Calculated properties

Ni10HgAu in C2/m, +6.75% shear strain between [010] and [100]; DFT (PBEsol); density of states within about 0.4 eV of the Fermi energy 1.512 states/eV per atom; electron spin polarization in an energy window around EF -54.41 %; largest local magnetic moment (spin contribution) 0.558 Bohr magnetons; strain energy 17.86 meV per atom; shearing stress (τ) 7.539 GPa
monoclinic Hf5TiRh8In2 in P2/m, no. 10, +2.4% equibiaxial strain in (100); HSE06 hybrid DFT; density of states within about 0.4 eV of the Fermi energy 0.457 states/eV per atom
Au2TlInS4 in P2221; DFT (PBEsol); density of states within about 0.4 eV of the Fermi energy 0.208 states/eV per atom
W3TiSe8 in P-6m2; DFT-LDA; density of states within about 0.4 eV of the Fermi energy 0.176 states/eV per atom
trigonal NbMo2CrN4 in P3m1, no. 156, ordering with P3m1 symmetry, 14% of pairs unlike; r2SCAN meta-GGA; density of states within about 0.4 eV of the Fermi energy 0.549 states/eV per atom; total energy minus that of the P3m1 configuration in which 9% of pairs are unlike -3.367 meV per atom
trigonal Ca3Ag2Sn2As4 in P-3m1, no. 164, -0.5% equibiaxial strain in (0001); r²SCAN+rVV10; density of states within about 0.4 eV of the Fermi energy 0.134 states/eV per atom; strain energy 0.651 meV per atom; mean in-plane normal stress in the tension-positive convention -0.759 GPa
Mn2Li5Ga in Pbam; DFT (PBEsol) (remark: doubtful: the cells may differ in a second way, such as a distortion that only some of them made, so their differences needn't come from the stated change); density of states within about 0.4 eV of the Fermi energy 0.615 states/eV per atom; largest local magnetic moment (spin contribution) 3.517 Bohr magnetons
trigonal diiron silicide in P-3m1, no. 164, NM calculation; DFT-LDA; density of states within about 0.4 eV of the Fermi energy 1.508 states/eV per atom; E − EFM (reference started ferromagnetic) 148.8 meV per Fe atom
trigonal Pt5Co2SiGe3 in P3m1, no. 156; WC; density of states within about 0.4 eV of the Fermi energy 0.551 states/eV per atom
trigonal SrCoInO6 in P-31c, no. 163; DFT (PBEsol) (remark: doubtful: two programs disagree under PBEsol); density of states within about 0.4 eV of the Fermi energy 0.652 states/eV per atom; electron spin polarization in an energy window around EF -93.73 %; largest local magnetic moment (spin contribution) 1.304 Bohr magnetons
trigonal W3ZrS7Te in P3m1, no. 156, +1.6% equibiaxial strain in (0001); HSE06+D3(BJ); density of states within about 0.4 eV of the Fermi energy 0.123 states/eV per atom
monoclinic KTi2PbO6 in C2/c, no. 15; WC; density of states within about 0.4 eV of the Fermi energy 0.207 states/eV per atom